{"compound": "pristine Cu(111)", "system": "reaction HfCp2Me2 → HfC11H13* + CH3* (HfCp2Me2 = bis(cyclopentadienyl)dimethylhafnium) at a full inhibitor layer of 3-hexyne (bound by hexyne → C6H9* + ½ H2; 2.7 per nm²), simulation cell cross-section 1.48 nm²", "method": "r2SCAN+rVV10", "remark": "not checked against measurements; a surface atom is drawn up, over an unknown barrier", "energy of the adsorbed products relative to the separated reactants [eV]": 2.74}